Compound, Symmetry, Case, Theory, Remark, Result
GeSi₇, P4̄3m, electron transport, r²SCAN + spin-orbit coupling, "The undoped crystal's own electrons and holes change the coefficient by 10 μV/K or more up to 10¹⁸ per cm³ at 600 K and up to 10¹⁹ at 900 K, and the second set's often at heavier doping and lower temperature too. Those values, of which some even have their sign reversed, hang on the gap, and on giving electrons and holes the same relaxation time. r2SCAN usually makes a gap too narrow. HSE06 gives these bands a gap of 0.94 eV", S at carrier concentration 1e+18 cm⁻³ and T = 600 K -472 uV/K; S at carrier concentration 1e+19 cm⁻³ and T = 600 K -326 uV/K; S at carrier concentration 1e+20 cm⁻³ and T = 600 K -177 uV/K; S at carrier concentration 1e+21 cm⁻³ and T = 600 K -84 uV/K
BaCa(SO₄)₂, P3̄m1, hole transport, HSE06 + spin-orbit coupling, -, S at carrier concentration 1e+18 cm⁻³ and T = 900 K 821 uV/K; S at carrier concentration 1e+19 cm⁻³ and T = 900 K 622 uV/K; S at carrier concentration 1e+20 cm⁻³ and T = 900 K 425 uV/K; S at carrier concentration 1e+21 cm⁻³ and T = 900 K 233 uV/K
CaMn(SeO₄)₂, I4̄m2, -, r²SCAN+U and HSE06, -, maximum TSM electromechanical coupling k² 4.7 %; largest effective transverse piezoelectric coefficient of a clamped film 0.53 C m⁻²; maximum thin-film energy harvesting figure of merit 3.1 GPa
Bi₄MgO₈, P1, -, DFT-r2SCAN, without LO-TO splitting, highest-frequency Γ mode without LO–TO splitting 608 cm⁻¹
Sr₃Al₂N₄, Pnna, hole transport, HSE06 + spin-orbit coupling, -, S at carrier concentration 1e+18 cm⁻³ and T = 600 K 760 uV/K; S at carrier concentration 1e+19 cm⁻³ and T = 600 K 562 uV/K; S at carrier concentration 1e+20 cm⁻³ and T = 600 K 363 uV/K; S at carrier concentration 1e+21 cm⁻³ and T = 600 K 161 uV/K
chalcopyrite CuGaS2, I-42d, at 300 K, DFT-r2SCAN, -, cutoff frequency for 50% of the phonon heat transport 40 cm⁻¹; cutoff frequency for 90% of the phonon heat transport 75 cm⁻¹
Cu₃VTe₃Se, R3m, -, DFT-r2SCAN, -, 298 K rms displacement ⟨u_c²⟩^(1/2) of selenium atoms 0.100 angstrom; rms displacement of Se perpendicular to c at 298 K 0.106 angstrom
NiC₂O₄, P2₁/c, -, DFT-HSE06, -, electronic contribution to the dielectric constant 3.16; refractive index 1.78; double refraction 0.276; normal-incidence reflectance below the band gap 0.078; electronic contribution to the polarizability 6.88 Å³ per formula unit
SrCaLaBiO₆, Pc, electron transport, HSE06 + spin-orbit coupling, -, S at carrier concentration 1e+18 cm⁻³ and T = 300 K -460 uV/K; S at carrier concentration 1e+19 cm⁻³ and T = 300 K -267 uV/K; S at carrier concentration 1e+20 cm⁻³ and T = 300 K -114 uV/K; S at carrier concentration 1e+21 cm⁻³ and T = 300 K -50 uV/K
LaInIrO₆, P3̄1c, -, r²SCAN and HSE06, -, electronic contribution to the dielectric constant 5.66; lattice contribution to the permittivity ε_latt 19.0; refractive index 2.38; double refraction 0.243; normal-incidence reflectance below the band gap 0.167; electronic contribution to the polarizability 18.7 Å³ per formula unit
AgCrTiS₄, Cm, -, DFT-HSE06, -, electronic contribution to the dielectric constant 10.0; refractive index 3.17; double refraction 0.602; normal-incidence reflectance below the band gap 0.270; electronic contribution to the polarizability 23.7 Å³ per formula unit
Tl₂(C₂H₂O₄)(C₂O₄), P2₁/c, -, r²SCAN+rVV10 and r²SCAN, -, vibrational frequency with the highest IR intensity 2637 cm⁻¹; band strength A of the most intense IR absorption 6424 km/mol; total infrared intensity 18538 km/mol; largest ω_LO among the polar modes 2733 cm⁻¹